Crystal & Space group & System & Theory & Result \\
\hline
NiSi2P3 & Imm2 & -1.5% uniaxial strain along [001] & DFT-PBEsol & cell volume per atom 16.9 Å^3/atom \\
Ca$_6$SnSiO$_2$ & P4/mmm, no. 123 & under biaxial strain of +2.4% in the (110) plane & DFT-r2SCAN & computed bandgap energy 0.00 eV \\
HfTi$_3$Se$_8$ & C2/m, no. 12 & under biaxial strain of +1.5% in the (001) plane & PET-MAD-S 1.6 (machine-learned potential) & strain energy E$_s$ 2.377 meV/atom; mean in-plane stress (negative in compression) 1.133 GPa \\
Sc$_4$CuAuAg$_6$ & I4mm, no. 107 & - & DFT-HSE06 & cell volume per atom 18.4 Å^3/atom \\
Be$_4$FePb & F$\bar{4}$3m, no. 216 & - & LAK & computed bandgap energy 0.00 eV \\
Co$_4$Pt$_5$Cu & P4/mmm, no. 123 & (001) biaxial strain, ε$_∥$ = +3%, ε$_⊥$ = 0 & HISS & average DOS within approximately ±0.2 eV of the Fermi level 0.329 states/eV per atom; spin polarization near the Fermi level -34.84 %; largest local magnetic moment (spin contribution) 2.516 μ_B \\
TaNbWMo & F$\bar{4}$3m, no. 216 & uniaxial strain ε = +0.75% along [001] & MS2 & cell volume per atom 16.6 Å^3/atom \\
MgZn$_5$STe$_3$Se$_2$ & Pm, no. 6 & - & M08-HX & computed bandgap energy 4.26 eV \\
Mn3Si & Pm-3n & at 2 GPa & OFR2 & net magnetic moment μ 0.54 μB per atom \\
CsNaTlPO$_4$ & I$\bar{4}$, no. 82 & - & DFT-r2SCAN & average electron effective mass 1.97 m_e \\
WMnFeGa & P4$_2$22, no. 93 & at p = 10 GPa & MACE-MPA-0 (machine-learned potential) & cell volume per atom 12.4 Å^3/atom \\
Hf$_2$SiGeO$_8$ & I$\bar{4}$m2, no. 119 & - & DFT-PBEsol & average electron effective mass 0.55 m_e \\
SrLaRu2Ge2 & P4mm & - & DFT-PBEsol & computed bandgap energy 0.00 eV \\
LiNbO3-type ZnGeO3 & R3c & at 4.5 GPa & SCAN & computed smallest valence-to-conduction band gap at the same k-point 2.507 eV \\
Pd$_6$AuCu & P4/mmm, no. 123 & uniaxial strain ε = +2.4% along [001] & MACE-MPA-0 (machine-learned potential) & strain energy E$_s$ 2.104 meV/atom; uniaxial tensile stress (negative in compression) 1.907 GPa \\
Y$_4$AlS$_3$ & I4/mmm, no. 139 & - & DFT-r2SCAN & cell volume per atom 22.7 Å^3/atom \\